Simulation summary

r2SCAN+rVV10 with HSE06 band edges predicts that Fm-3m Ir(110) on P42/mnm SnO2(100) (remark: this method failed a lab check: a barrier's change between two metals on one substrate) has a Schottky barrier Φ<sub>n</sub> of 0.356 eV and a Schottky barrier Φ<sub>p</sub> of 2.50 eV.

r2SCAN+rVV10 with HSE06 band edges gives tetragonal ditantalum boride (001) deposited on B3 beryllium telluride (110), lattice match 2 (remark: this method failed a lab check: a barrier's change between two metals on one substrate) a Schottky barrier Φ<sub>n</sub> of 1.25 eV and a Schottky barrier Φ<sub>p</sub> of 1.13 eV.

r2SCAN+rVV10 with HSE06 band edges predicts that α-Al(100) deposited on rhombohedral copper indium oxide (01-12) (remark: this method failed a lab check: a barrier's change between two metals on one substrate) has a Schottky barrier Φ<sub>n</sub> of 0.0791 eV and a Schottky barrier Φ<sub>p</sub> of 1.61 eV.

r2SCAN+rVV10 with HSE06 band edges gives Fm-3m Pt(100) on P4/nmm SmSF(001) (remark: this method failed a lab check: a barrier's change between two metals on one substrate; 4f levels left out) a Schottky barrier Φ<sub>n</sub> of -0.0310 eV and a Schottky barrier Φ<sub>p</sub> of 2.07 eV.

r2SCAN+rVV10 with HSE06 band edges predicts that α-Al(100) deposited on cubic carbon(100) (remark: this method failed a lab check: a barrier's change between two metals on one substrate) has a Schottky barrier Φ<sub>n</sub> of 4.57 eV and a Schottky barrier Φ<sub>p</sub> of 0.737 eV. Measurements on Al on C (diamond) find a Schottky barrier for holes of 2.35 eV (single crystal, boron-doped p-type, thin Al2O3 interfacial layer assumed, internal photoemission).

r2SCAN+rVV10 with HSE06 band edges gives cubic FeCo(110) deposited on cubic barium zirconate (100) (remark: this method failed a lab check: a barrier's change between two metals on one substrate) a Schottky barrier Φ<sub>n</sub> of 1.44 eV and a Schottky barrier Φ<sub>p</sub> of 3.24 eV.

r2SCAN+rVV10 with HSE06 band edges predicts that α-W(100) deposited on cubic strontium selenide (100) (remark: this method failed a lab check: a barrier's change between two metals on one substrate) has a Schottky barrier Φ<sub>n</sub> of 0.178 eV and a Schottky barrier Φ<sub>p</sub> of 2.76 eV.

r2SCAN with HSE06 band edges gives a nickel germanide contact to aluminum arsenide (001) (remark: this method failed a lab check: a barrier's change between two contacts on one III–V crystal; this method failed a lab check: a barrier's change between two nitrides or other such compounds on Si or Ge) a Schottky barrier Φ<sub>n</sub> of 0.834 eV and a Schottky barrier Φ<sub>p</sub> of 1.16 eV.

r2SCAN with HSE06 band edges predicts that a nickel germanide contact to beryllium telluride (110) (remark: this method failed a lab check: a barrier's change between two contacts on one III–V crystal; this method failed a lab check: a barrier's change between two nitrides or other such compounds on Si or Ge) has a Schottky barrier Φ<sub>n</sub> of 1.76 eV and a Schottky barrier Φ<sub>p</sub> of 0.648 eV.

r2SCAN+rVV10 with HSE06 band edges predicts that orthorhombic YGe<sub>3</sub>(001) deposited on hexagonal potassium antimonide (0001) (remark: this method failed a lab check: a barrier's change between two metals on one substrate) has a Schottky barrier Φ<sub>n</sub> of 0.0356 eV and a Schottky barrier Φ<sub>p</sub> of 0.833 eV.

r2SCAN+rVV10 with HSE06 band edges gives chromium(110)/titanium dioxide (101) (anatase structure) a Schottky barrier Φ<sub>n</sub> of 0.0760 eV.

r2SCAN+rVV10 with HSE06 band edges gives Pm-3m HoHg(110) on R-3c Al2O3(01-12) (remark: this method failed a lab check: a barrier's change between two metals on one substrate; 4f levels left out) a Schottky barrier Φ<sub>n</sub> of 3.15 eV and a Schottky barrier Φ<sub>p</sub> of 5.05 eV.

r2SCAN+rVV10 with HSE06 band edges predicts that cubic praseodymium dihydride (110) deposited on hexagonal gallium nitride (11-20) (remark: this method failed a lab check: a barrier's change between two metals on one substrate; 4f levels left out) has a Schottky barrier Φ<sub>n</sub> of 0.828 eV and a Schottky barrier Φ<sub>p</sub> of 2.37 eV.

r2SCAN with HSE06 band edges predicts that an yttrium arsenide contact to aluminum antimonide (110) (remark: this method failed a lab check: a barrier's change between two contacts on one III–V crystal; this method failed a lab check: a barrier's change between two nitrides or other such compounds on Si or Ge) has a Schottky barrier Φ<sub>n</sub> of 1.18 eV and a Schottky barrier Φ<sub>p</sub> of 0.392 eV.

r2SCAN+rVV10 with HSE06 band edges predicts that Fm-3m Pd(111) on P63mc BeO(0001)A (remark: this method failed a lab check: a barrier's change between two metals on one substrate) has a Schottky barrier Φ<sub>n</sub> of 6.40 eV and a Schottky barrier Φ<sub>p</sub> of 3.19 eV.

r2SCAN+rVV10 with HSE06 band edges gives hexagonal magnesium(10-11) deposited on B1 magnesium oxide (100), lattice match 2 (remark: this method failed a lab check: a barrier's change between two metals on one substrate) a Schottky barrier Φ<sub>n</sub> of 2.25 eV and a Schottky barrier Φ<sub>p</sub> of 4.45 eV.

r2SCAN+rVV10 with HSE06 band edges gives bct indium(101) deposited on monoclinic arsenic triselenide (010) (remark: this method failed a lab check: a barrier's change between two metals on one substrate) a Schottky barrier Φ<sub>n</sub> of 0.745 eV and a Schottky barrier Φ<sub>p</sub> of 1.22 eV.

r2SCAN+rVV10 with HSE06 band edges predicts that monolayer GaSe on Sc(0001) (remark: the sheet didn't stay whole; this method failed a lab check: a barrier's change between two contacts, against spectra) has a Schottky barrier Φ<sub>n</sub> of 1.55 eV and a Schottky barrier Φ<sub>p</sub> of 1.44 eV.

r2SCAN+rVV10 with HSE06 band edges gives ML α-In<sub>2</sub>Se<sub>3</sub> (octahedral indium down) on a titanium disulfide electrode (remark: this method failed a lab check: a barrier's change between two contacts, against spectra) a Schottky barrier Φ<sub>n</sub> of 0.475 eV and a Schottky barrier Φ<sub>p</sub> of 1.06 eV.

r2SCAN with HSE06 band edges predicts that an Y<sub>3</sub>Ge<sub>5</sub> contact to germanium(111) has a Schottky barrier Φ<sub>n</sub> of 0.142 eV and a Schottky barrier Φ<sub>p</sub> of 0.510 eV.

r2SCAN+rVV10 with HSE06 band edges predicts that Pm-3m SrMg(110) on R-3c Al2O3(0001) (remark: this method failed a lab check: a barrier's change between two metals on one substrate) has a Schottky barrier Φ<sub>n</sub> of 3.39 eV and a Schottky barrier Φ<sub>p</sub> of 4.80 eV.

r2SCAN+rVV10 with HSE06 band edges gives P42/mnm MoO2(100) on P21/c Ca3WO6(10-1) (remark: this method failed a lab check: a barrier's change between two metals on one substrate) a Schottky barrier Φ<sub>n</sub> of 0.896 eV and a Schottky barrier Φ<sub>p</sub> of 3.72 eV.

r2SCAN+rVV10 with HSE06 band edges predicts that C49 zirconium disilicide (010) deposited on hexagonal gallium nitride (10-10) (remark: this method failed a lab check: a barrier's change between two metals on one substrate) has a Schottky barrier Φ<sub>n</sub> of 0.482 eV and a Schottky barrier Φ<sub>p</sub> of 2.72 eV.

r2SCAN+rVV10 with HSE06 band edges gives β-MoTe<sub>2</sub>(001) deposited on B1 magnesium oxide (100) (remark: this method failed a lab check: a barrier's change between two metals on one substrate) a Schottky barrier Φ<sub>n</sub> of 4.94 eV and a Schottky barrier Φ<sub>p</sub> of 1.75 eV.

r2SCAN+rVV10 with HSE06 band edges gives cubic tetrairon nitride (100) deposited on cubic strontium titanate (100) (remark: this method failed a lab check: a barrier's change between two metals on one substrate) a Schottky barrier Φ<sub>n</sub> of 0.513 eV and a Schottky barrier Φ<sub>p</sub> of 2.82 eV.

r2SCAN+rVV10 with HSE06 band edges gives rhombohedral molybdenum diboride (10-14) deposited on cubic zinc sulfide (100) (remark: this method failed a lab check: a barrier's change between two metals on one substrate) a Schottky barrier Φ<sub>n</sub> of 1.88 eV and a Schottky barrier Φ<sub>p</sub> of 1.53 eV.

r2SCAN+rVV10 with HSE06 band edges gives antifluorite diiridium phosphide (111) deposited on β-BaCu<sub>4</sub>S<sub>3</sub>(010) (remark: this method failed a lab check: a barrier's change between two metals on one substrate) a Schottky barrier Φ<sub>n</sub> of 0.171 eV and a Schottky barrier Φ<sub>p</sub> of 0.695 eV.

r2SCAN+rVV10 with HSE06 band edges predicts that niobium(110)/thorium dioxide (111) (fluorite structure) has a Schottky barrier Φ<sub>n</sub> of 1.64 eV.

r2SCAN with HSE06 band edges gives a hafnium diboride contact to zinc sulfide (110) (remark: this method failed a lab check: a barrier's change between two contacts on one III–V crystal; this method failed a lab check: a barrier's change between two nitrides or other such compounds on Si or Ge) a Schottky barrier Φ<sub>n</sub> of 1.26 eV and a Schottky barrier Φ<sub>p</sub> of 2.10 eV.

r2SCAN+rVV10 with HSE06 band edges gives hexagonal chromium aluminum carbide (0001) deposited on eulytine-type bismuth germanate (100) (remark: this method failed a lab check: a barrier's change between two metals on one substrate) a Schottky barrier Φ<sub>n</sub> of 1.71 eV and a Schottky barrier Φ<sub>p</sub> of 2.87 eV.

r2SCAN+rVV10 with HSE06 band edges predicts that body-centered cubic niobium(110) deposited on cubic zinc sulfide (110) (remark: this method failed a lab check: a barrier's change between two metals on one substrate) has a Schottky barrier Φ<sub>n</sub> of 0.811 eV and a Schottky barrier Φ<sub>p</sub> of 2.59 eV.

r2SCAN+rVV10 with HSE06 band edges predicts that delafossite PtCoO<sub>2</sub>(0001) deposited on cubic calcium oxide (100) (remark: this method failed a lab check: a barrier's change between two metals on one substrate) has a Schottky barrier Φ<sub>n</sub> of 1.75 eV and a Schottky barrier Φ<sub>p</sub> of 3.56 eV.